First-principles data

[HSE06] RhPtPd2Ga2 (space group Pmc21, orthorhombic), (110)-oriented surface, 3.6 Å thick layer: density of states within about 0.2 eV of the Fermi level = 0.490 states/eV per atom
[r²SCAN] SmCo2B2 (space group I4/mmm, tetragonal): density of states within about 0.2 eV of the Fermi level = 1.289 states/eV per atom, spin polarisation near the Fermi level = 72.50 %, largest spin moment on one atom = 5.489 μB